Simulation summary

| formula | symmetry | case | method | remark | result |
|---|---|---|---|---|---|
| OH-terminated m-HfO2(-111) (terminal OH: 2.3 nm⁻², bridging OH: 2.3 nm⁻²) | - | surface O atom (bonded to 3 Hf, and to Si of the adsorbate; 0.9 Å below the adsorbate-free surface's top heavy atom) beside intact adsorbed SiPh(OMe)3, areal coverage of 0.76 per square nanometer | r2SCAN ΔSCF on r2SCAN+rVV10 geometries | its lab check passed, but had no case like this | core-level O 1s binding energy (from the vacuum level of the adsorbate-free surface, calibrated to one measured line) 535.65 eV; core-level O 1s binding-energy shift (relative to the substrate's own line) 0.44 eV; initial-state part of the O 1s shift (relative to the substrate's own line) 0.31 eV; final-state (screening) part of the O 1s shift (relative to the substrate's own line) 0.13 eV |
| (111)-oriented CoSi2 with a bare surface ending in the atomic planes Si, Co, Si | - | O atom (bonded to C, and to Si of the surface; accepting an H bond from O) of intact adsorbed acetylacetone (enol), areal coverage of 0.91 per square nanometer | PBEsol ΔSCF on r2SCAN+rVV10 geometries | not checked against measurements | core-level O 1s binding-energy shift (relative to O bonded to C in gaseous Hacac, after adding the adsorbate-free surface's work function) -0.73 eV |
| monoclinic ZrO2 | P21/c | Ca_{Zr}, optimal growth conditions for doping, Ca at -5.67 eV and Zr at -9.04 eV on a chemical-potential scale where the pure elements are 0 | r2SCAN with HSE06 band edges | not checked against measurements | formation energy with Fermi level at valence band top (charge 0) 3.22 eV; formation energy with Fermi level at valence band top (charge -2) 5.56 eV; formation energy with Fermi level in mid gap 0.35 eV |
| an isolated pair of neutral Ni and Pd atoms | - | lowest electronic state found, positive if the Pd end is positive | scalar-relativistic r2SCAN | - | dipole moment (0.7 Å apart) 2.77 D; dipole moment (0.8 Å apart) 2.66 D; dipole moment (0.9 Å apart) 2.59 D; dipole moment (1 Å apart) 2.46 D; dipole moment (1.1 Å apart) 1.96 D; dipole moment (1.2 Å apart) 1.68 D |
| gas-phase negative ion formation via e⁻ + TaI5 → TaI4⁻ + I | - | - | B2GP-PLYP-D3(BJ)//ωB97X-D3(BJ) | not checked against measurements | thermochemical threshold energy at 0 K 0.04 eV |
| Si monovacancy near the interface between Si3N4 and Si(001) | - | depth 3.8 Å in Si (interface 2), site coordinated by 4 Si | TASK | one site in one model; a nearby site is lower; a lower state of another sort isn't counted; includes a wider rearrangement of the stack; not converged with the cell's size; the same calculation in HSE06 missed its lab check | effective correlation energy U (charge +1) 0.16 eV |
| low-density amorphous InGaZnO4 (4.75 g/cm³) | - | H atom (of a hydroxyl; nearest O at 0.968 and 2.42 Å; its O has Zn at 2.07 Å (which has 5 O), In at 2.09 Å (4 O)) at an O vacancy holding two H (charge +2; as one H on metal and a hydroxyl; the missing O was bonded to 2 In, 1 Ga and 1 Zn; nearest metals Zn at 2.0 Å, Ga at 2.1 Å, In at 2.6 Å, In at 2.7 Å and Ga at 3.3 Å) | LAK on r2SCAN geometries | such values missed their lab check, which had only other elements; a learned potential made the glass | quadrupole coupling C_Q of ²H 0.299 MHz; field-gradient asymmetry η 0.09 |
| gaseous MgHCl | - | name: chlorohydridomagnesium | ωB97M-V//ωB97X-D3(BJ) | - | H 1s share of the orbital emptied by vertical ionization 63 %; Cl 3p share of the orbital emptied by vertical ionization 24 %; Mg 3s share of the orbital emptied by vertical ionization 10 %; root-mean-square radius of the orbital emptied by vertical ionization 1.9 Å |
| rupture of the silicon–oxygen bond of the low-k organosilicate model compound Si(CH3)2(OH)-OSiH3 by the OH⁻ anion in an aqueous medium | - | explicit solvation by 3 further H2O, 1 mol dm⁻³ etchant, by an associative mechanism | ωB97M-V/SMD//B3LYP-D4 | this method missed its lab check | electronic energy of the reactant complex relative to the separated reactants -67.6 kJ/mol; electronic energy of the first transition state relative to the separated reactants (Si-O forms) -11.4 kJ/mol; electronic energy of the intermediate relative to the separated reactants (adduct) -36.5 kJ/mol; electronic energy of the second transition state relative to the separated reactants (Si-O breaks) -27.4 kJ/mol; electronic energy of the product complex relative to the separated reactants -74.5 kJ/mol |
| gaseous TaMe5 | - | name: pentamethyltantalum | ωB97M-V//ωB97X-D3(BJ) | - | C 2p share of the orbital emptied by vertical ionization 68 %; Ta 5d share of the orbital emptied by vertical ionization 19 %; H 1s share of the orbital emptied by vertical ionization 6 %; C 2s share of the orbital emptied by vertical ionization 5 %; root-mean-square radius of the orbital emptied by vertical ionization 2.0 Å |
| surface step CCHCH(O)CH2CC* + O* → CCCH2CH(O)CC* + OH* on the (110) face of tungsten | - | - | r2SCAN+rVV10//rev-vdW-DF2 | not checked against measurements | reaction energy (each species adsorbed separately) 1.04 eV |
| the gas-phase ion-pair formation e⁻ + Ir(Me-amd)(CO)2 → Ir(Me-amd)(CO)⁻ (rearranged) + CO⁺ + e⁻ | - | Me-amd: N,N'-dimethylacetamidinato | r2SCAN-D4//ωB97X-D3(BJ) | not checked against measurements | thermochemical threshold energy at 0 K 15.63 eV |
| amorphous indium gallium oxide with an atomic In:Ga ratio of 2:1 | - | O atom (bonded to 3 In and 1 Ga at 1.90 to 2.43 Å), defect-free quenched configuration #1 | r2SCAN with semicore states | such values missed their lab check; a learned potential made the glass | quadrupole coupling C_Q of ¹⁷O -3.10 MHz |
| AlSb | - | Zr_{Al} | DFT-HSE06 | - | distance from the Zr atom to its nearest neighbour, Sb (charge +1) 2.78 Å; displacement of the Zr atom from the lattice site (charge +1) 0.17 Å |
| gas-phase dissociation Si(NEt2)(OMe)3 → Si(OMe)3 + NEt2 | - | - | r2SCAN-D4//ωB97X-D3(BJ) | not checked against measurements | bond dissociation energy at 0 K 3.95 eV |
| F in place of one Si atom 0.3 Å below the Si-terminated C49-TiSi2(021) surface | - | axes a < c < b, F relaxes off the site | BEEF-vdW on rescaled rev-vdW-DF2 geometries | the same calculation in rev-vdW-DF2 missed its lab check on pure metals; the real surface would probably be partly covered by its own adatoms | substitution energy (F taken from gaseous HF minus ½ H2, Si returned to solid Si) -0.98 eV; segregation energy (from the like site 5.1 Å deep, negative if this site is favored) -3.23 eV |